AgLaPtAu in R3m; PBEsol; resistivity times mean free path, ρλ (mean over directions) 17.14 10⁻¹⁶ Ω m²; resistivity times mean free path, ρλ (in the basal plane) 13.94 10⁻¹⁶ Ω m²; resistivity times mean free path, ρλ (along c) 31.76 10⁻¹⁶ Ω m²; Poisson's ratio (Hill average) 0.368; longitudinal speed of sound in a polycrystal 3.290 km/s; transverse speed of sound in a polycrystal 1.501 km/s
ScCu₂Ga₄ in R-3m; PBEsol (remark: without LO-TO splitting); highest zone-center phonon 267 cm-1
HfTi₃N₂ in Imma; HSE06; density of states within about 0.4 eV of the Fermi level 0.343 states/eV per atom
Hf₂VIrO₈ in Cmm2; HSE06; theoretical band gap 1.1 eV